{"formula": "Cs3RbNa2As2", "sg": "P3m1", "xc": "DFT-PBEsol", "longitudinal speed of sound in a polycrystal [km/s]": 2.425, "transverse speed of sound in a polycrystal [km/s]": 1.406, "elastic Debye temperature [K]": 138.4}
{"formula": "hexagonal ScZn₂", "sg": "P-62m, no. 189", "case": "point defect W_Sc, 1 in every 9 substituted", "xc": "r2SCAN+SOC", "density of states within about 0.4 eV of the Fermi level [states/eV per atom]": 0.456}
{"formula": "CdIn4P4Se", "sg": "R3m", "case": "(11-20) surface, 4.2 Å film", "xc": "DFT-PBEsol", "surface energy [J/m²]": 0.50}
{"formula": "tetragonal Rh₂Ni₂AsP", "sg": "P4mm, no. 99", "xc": "DFT-PBEsol", "volume [Å³ per atom]": 12.3}